[r²SCAN] Li₆MgTe₄ (P6₃mc): density = 3.51 g/cm^3, energy above the convex hull of competing phases = 71 meV/atom, energy of cohesion = 2.94 eV/atom